{"formula": "hcp rhenium", "sg": "P6₃/mmc", "case": "pressurized to 5 GPa", "xc": "rev-vdW-DF2", "electronic density of states near the Fermi level (within about 0.2 eV) [states/eV per atom]": 0.791}